Crystal & Symmetry & measured & Method & Result \\
\hline
monoclinic GaTe & - & density = 5.44 g/cm³ (monoclinic) & DFT-PBE & mass per unit volume 4.73 g cm⁻³; decomposition energy ΔEd (compound minus competing phases) -87 meV atom⁻¹; cohesive energy per atom 2.89 eV atom⁻¹ \\
monoclinic O6Sr2TeZn & P21/c & - & DFT (r2SCAN) & shear modulus 54 GPa; Young's modulus of elasticity 142 GPa \\